Calculated properties

- tetragonal rutile SnO2, biaxially strained by -1% in the (001) plane: DFT-PBEsol strain normal to the (001) plane 0.737 %
- gamma-AlTi in #123, biaxially strained by -1.5% in the (001) plane: DFT-PBEsol strain normal to the (001) plane 1.533 %
- beta-Sn, biaxially strained by +0.8% in the (001) plane: DFT-PBEsol strain normal to the (001) plane -0.881 %
- LiBSiO4 in #82, biaxially strained by -0.8% in the (001) plane: DFT-PBEsol strain normal to the (001) plane 0.708 %
- Al3P2Sb in #119, biaxially strained by -0.8% in the (001) plane: DFT-PBEsol strain normal to the (001) plane 0.845 %
- t-ZrO2, biaxially strained by +2% in the (001) plane: DFT-PBEsol strain normal to the (001) plane -0.759 %
- Ga3Nb in #139, biaxially strained by -0.75% in the (001) plane: DFT-PBEsol strain normal to the (001) plane 0.315 %
- argutite (GeO2), biaxially strained by +1% in the (001) plane: DFT-PBEsol strain normal to the (001) plane -0.597 %
- Zn2STe in P-4m2, +1.5% biaxial strain in the (001) plane: DFT-PBEsol strain normal to the (001) plane -1.816 %
- β-cristobalite SiO2 in #122, biaxially strained by -1.5% in the (001) plane: DFT-r2SCAN strain normal to the (001) plane 0.525 %
- InBN2 in #115, biaxially strained by -1% in the (001) plane: DFT-PBEsol strain normal to the (001) plane 0.716 %
- CdAs2 in #98, biaxially strained by -1.6% in the (001) plane: DFT-PBEsol strain normal to the (001) plane 1.356 %
- B2AsSb in P-4m2, +2.4% biaxial strain in the (001) plane: DFT-PBEsol strain normal to the (001) plane -1.394 %
- Li2CN2 in #139, biaxially strained by +3% in the (001) plane: DFT-PBEsol strain normal to the (001) plane -1.946 %
- ZnCdS2 in #115, biaxially strained by -1.2% in the (001) plane: DFT-PBEsol strain normal to the (001) plane 1.544 %
- D022 Ga3Ta, biaxially strained by -1.2% in the (001) plane: DFT-PBEsol strain normal to the (001) plane 0.578 %